Calculated properties

Crystal  Space group  Case  Functional  Remark  Result
Al$_3$Fe$_4$Mn  P4/mmm, No. 123  -  PBEsol+SOC  -  maximum local spin moment 1.774 μ_B; largest magnitude of the atomic orbital moment μ$_L$ 0.016 μ_B
GaHf$_2$C  R3m, No. 160  -  PET-OMAD-S (machine-learned potential)  -  B$_0$ 130 GPa
TiRuNi3Al3  Amm2  -0.8% uniaxial strain along [100]  DFT-r2SCAN  -  longest Ti–neighbour distance in the first coordination sphere 2.951 Å; average transverse strain 0.227 %
Tl2PbMo2O8  R-3m  -  AM05  doubtful  orientationally averaged effective hole mass (harmonic average) 1.270 m₀